Calculated properties

rev-vdW-DF2 predicts that CHCHNH2* on Al-terminated NiAl(100) has an adsorbate net charge from Bader charge analysis of -2.13 e, a work function shift on adsorption at 1 adsorbate per 1.0 nm² of -0.50 eV and a maximum harmonic vibrational wavenumber of the adsorbate of 3335 cm-1.
rev-vdW-DF2 gives adsorbed SiH3CH3 on the Si-terminated (111) surface of C54-phase TiSi2 at a CH3CH(CH3)O precoverage of 4.4 nm⁻² (slab area 1.36 × 10⁻¹⁴ cm² per cell) (remark: the surface itself rearranges; the layer rearranges into a lower form than its reference; an adsorbed state may be short-lived; the search may have missed a lower arrangement of the layer) an adsorbate net charge from Bader charge analysis of 0.00 e, a ΔΦ_ads of 0.01 eV and a maximum harmonic vibrational wavenumber of the adsorbate of 3031 cm-1.
rev-vdW-DF2 gives adsorbed SiH2Cl2 on tetragonal WSi2(112) (Si termination, Si precoverage 14.5 nm⁻²) (slab area 1.24 × 10⁻¹⁴ cm² per cell) (remark: the surface itself rearranges; the layer rearranges into a lower form than its reference; an adsorbed state may be short-lived; the search may have missed a lower arrangement of the layer) an adsorbate net charge from Bader charge analysis of -0.05 e, a ΔΦ_ads of 0.14 eV and a maximum harmonic vibrational wavenumber of the adsorbate of 2206 cm-1.
r²SCAN+rVV10 predicts that acetic acid adsorbed on fluorinated α-Al2O3(1-102), with 8.2 terminal F and 8.2 bridging F per nm² (adsorbed without dissociation, 0.82/nm²) (remark: the surface is metastable, as it has a lower form; a bond of the surface opens) has a Q_Bader(adsorbate), net of 0.05 e and a vacuum energy level shift on adsorption of -2.05 eV.
r²SCAN+rVV10 gives EtOH adsorbed on α-cristobalite SiO2(101) with 4.9 NH2 per nm² (adsorbed without dissociation, 0.61/nm²) (remark: the surface is metastable, as it has a lower form) a Q_Bader(adsorbate), net of -0.03 e and a vacuum energy level shift on adsorption of 0.39 eV.
rev-vdW-DF2 gives Ru(EtCp)2 adsorbed on Al-terminated RuAl(100) precovered with 2.5 CH3 per nm² (slab area 1.61 × 10⁻¹⁴ cm² per cell) an adsorbate net charge from Bader charge analysis of -0.07 e, a ΔΦ_ads of -0.64 eV and a maximum harmonic vibrational wavenumber of the adsorbate of 3146 cm-1.
rev-vdW-DF2 predicts that O2 adsorbed on the Rh(211) surface precovered with 7.5 × 10^14 O atoms/cm² (slab area 1.07 × 10⁻¹⁴ cm² per cell) (remark: an adsorbed state may be short-lived) has an adsorbate net charge from Bader charge analysis of -0.49 e, a ΔΦ_ads of 0.33 eV and a maximum harmonic vibrational wavenumber of the adsorbate of 980 cm-1.
rev-vdW-DF2 predicts that Co(iPr-amd)2 adsorbed on Co/Si-terminated CoSi(100) precovered with 20.5 Co per nm² (1.56 nm² cell, iPr-amd: N,N'-diisopropylacetamidinate) has an adsorbate net charge from Bader charge analysis of -0.63 e, a ΔΦ_ads of -1.45 eV and a maximum harmonic vibrational wavenumber of the adsorbate of 3099 cm-1.
r²SCAN+rVV10 predicts that DEZ/GaP(110) (clean surface) (adsorbed without dissociation, 0.80/nm²) (remark: at best metastable, as a reacted form is lower in r2SCAN+rVV10) has a Q_Bader(adsorbate), net of 0.01 e and a vacuum energy level shift on adsorption of -0.52 eV.
rev-vdW-DF2 predicts that H2 adsorbed on the Ir(211) surface precovered with 9.1 × 10^14 O atoms/cm² (slab area 1.09 × 10⁻¹⁴ cm² per cell) (remark: a pose with a barely broken bond is lower; an adsorbed state may be short-lived; the layer has a lower arrangement that the search missed; the search may have missed a lower arrangement of the layer) has an adsorbate net charge from Bader charge analysis of 0.00 e, a ΔΦ_ads of -0.02 eV and a maximum harmonic vibrational wavenumber of the adsorbate of 4268 cm-1.
rev-vdW-DF2 predicts that cyclo[CCCCHCH] adsorbed on Ru(10-15) precovered with 8.9 O per nm² (1.35 nm² cell) (remark: the layer rearranges into a higher form than its reference, and a lower one may exist; the search may have missed a lower arrangement of the layer) has an adsorbate net charge from Bader charge analysis of -0.65 e, a ΔΦ_ads of -0.50 eV and a maximum harmonic vibrational wavenumber of the adsorbate of 3126 cm-1.
rev-vdW-DF2 gives N2H4 adsorbed on Mo(321) already carrying 12.6 NH adsorbates per square nanometre (slab area 1.11 × 10⁻¹⁴ cm² per cell) an adsorbate net charge from Bader charge analysis of -0.05 e, a ΔΦ_ads of -0.79 eV and a maximum harmonic vibrational wavenumber of the adsorbate of 3367 cm-1.
r²SCAN+rVV10 gives SiMe3Cl adsorbed on fluorinated hexagonal La2O3(0001), with 15.0 F per nm² (coverage 0.83 per nm², intact) (remark: one of several forms of this termination; the surface is metastable, as it has a lower form) a Q_Bader(adsorbate), net of 0.05 e and a vacuum energy level shift on adsorption of -0.66 eV.
rev-vdW-DF2 predicts that ZnF(ads) on Pt(111) has an adsorbate net charge from Bader charge analysis of 0.24 e, a work function shift on adsorption at 1 adsorbate per 1.29 nm² of 0.69 eV and a maximum harmonic vibrational wavenumber of the adsorbate of 630 cm-1.
rev-vdW-DF2 gives atomic Si adsorbed on Si-terminated Mo3Si(110) precovered with 11.8 O per nm² (slab area 1.35 × 10⁻¹⁴ cm² per cell) (remark: the surface itself rearranges; the layer rearranges into a higher form than its reference, and a lower one may exist; the layer has a lower arrangement that the search missed) an adsorbate net charge from Bader charge analysis of -0.07 e, a ΔΦ_ads of 0.01 eV and a maximum harmonic vibrational wavenumber of the adsorbate of 326 cm-1.
rev-vdW-DF2 predicts that Co(CH3NC(CH3)NCH2)(Me-amd) adsorbed on Co/Si-terminated CoSi2(110) (Me-amd: N,N'-dimethylacetamidinate) has an adsorbate net charge from Bader charge analysis of -1.33 e, a work function shift on adsorption at 1 adsorbate per 1.62 nm² of -1.68 eV and a maximum harmonic vibrational wavenumber of the adsorbate of 3053 cm-1.
rev-vdW-DF2 predicts that Al(CH3CH(CH2)CH3)(iPr-amd) adsorbed on Al/Cu-terminated η2-CuAl(001) (axes b < c < a) (iPr-amd: N,N'-diisopropylacetamidinate) has an adsorbate net charge from Bader charge analysis of -1.08 e, a work function shift on adsorption at 1 adsorbate per 1.48 nm² of -0.63 eV and a maximum harmonic vibrational wavenumber of the adsorbate of 3047 cm-1.
rev-vdW-DF2 predicts that SiFCH3 adsorbed on Mo/Si-terminated tetragonal MoSi2(110) has an adsorbate net charge from Bader charge analysis of -0.04 e, a work function shift on adsorption at 1 adsorbate per 1.25 nm² of -0.03 eV and a maximum harmonic vibrational wavenumber of the adsorbate of 3021 cm-1.
rev-vdW-DF2 gives IrF6* on Al/Ir-terminated IrAl(110) precovered with 2.9 CH3CH(CH2)CH3/nm² (slab area 1.02 × 10⁻¹⁴ cm² per cell) an adsorbate net charge from Bader charge analysis of -2.35 e, a ΔΦ_ads of 1.14 eV and a maximum harmonic vibrational wavenumber of the adsorbate of 600 cm-1.
r²SCAN+rVV10 gives H2 adsorbed on 4H-SiC(0001), with one H on each top Si atom (coverage 1.02 per nm², intact) a Q_Bader(adsorbate), net of 0.00 e and a vacuum energy level shift on adsorption of 0.00 eV.
r²SCAN+rVV10 gives N2O adsorbed on chlorinated monoclinic HfO2(-111), with 2.3 terminal Cl and 6.9 bridging Cl per nm² (coverage 0.76 per nm², intact) a Q_Bader(adsorbate), net of -0.01 e and a vacuum energy level shift on adsorption of -0.02 eV.
r²SCAN+rVV10 predicts that Ti(OiPr)4 adsorbed on bare Ti(0001) (adsorbed without dissociation, 0.64/nm²) (remark: partly dissociated, with a bond stretched by over 18%; the slab's magnetism is unchecked; the slab's magnetism is probably much exaggerated; at best metastable, as a reacted form is lower in r2SCAN+rVV10; some Bader basins are ill defined) has a Q_Bader(adsorbate), net of -2.06 e.
rev-vdW-DF2 gives SiH2I* on Si-terminated NbSi2(10-12) precovered with 13.7 Si*/nm² (slab area 1.53 × 10⁻¹⁴ cm² per cell) (remark: the layer has a lower arrangement that the search missed) an adsorbate net charge from Bader charge analysis of -0.05 e, a ΔΦ_ads of -0.10 eV and a maximum harmonic vibrational wavenumber of the adsorbate of 2153 cm-1.
rev-vdW-DF2 predicts that CH3 adsorbed on Al-terminated γ-TiAl(110) precovered with 4.4 N(CH3)2 per nm² (slab area 1.37 × 10⁻¹⁴ cm² per cell) has an adsorbate net charge from Bader charge analysis of -0.74 e, a ΔΦ_ads of 0.15 eV and a maximum harmonic vibrational wavenumber of the adsorbate of 3071 cm-1.